DFT results

## Mn₃Fe₅ (R32, rhombohedral)
LAK results
DOS near EF (about ±0.4 eV): 0.680 states/eV per atom
spin polarisation near the Fermi level: -61.56 %
largest local magnetic moment (spin contribution): 3.555 μB

## RbKLi2Se2 (P4mm), -1.5% biaxial strain in the (110) plane
GGA-PBEsol results
remark: without LO-TO splitting
ω_max(Γ): 369 cm^-1

## cristobalite-type PNO (I2₁2₁2₁, orthorhombic), -1.6% uniaxial strain along [100]
r²SCAN results
theoretical Eg^dir: 6.237 eV

## TiCrRu₅Ir (Amm2, orthorhombic), at 4 GPa
r²SCAN results
lowest ω_opt(Γ) (< 0 if imaginary): 106.1 cm^-1